Calculated properties

We ran LDA on Cs substituting for Ba in Ba4O3 (P-43m) (1 in 16) (remark: doubtful: it includes the strain energy of another functional's geometry) and found that its substitution energy E_sub is 1.18 eV.

We ran PET-OMat-S (machine-learned potential) on a Sn atom occupying a Ge lattice site in ZrPtGe (P6_3mc) (1/12 substitution) and found that its substitution energy E_sub is 0.46 eV.